First-principles data

Ba3 Bi4 Cu2 Mg2 [P3̄m1, trigonal] | PBE0 | volume: 32 Å³/atom
Ba2 Cr1 Nb1 O6 [Fm3̄m, cubic] | PET-OMat-S (machine-learned potential) (remark: not the ground state) | volume: 14 Å³/atom
Ba2 Cu1 Pt1 Sb2 [P6̄m2, hexagonal], -1.5% biaxial strain in the (0001) plane | r2SCAN meta-GGA | volume: 29 Å³/atom
Ba2 Cd2 Cu2 Te5 [P1̄, triclinic] | DFT (PBEsol) | volume: 30 Å³/atom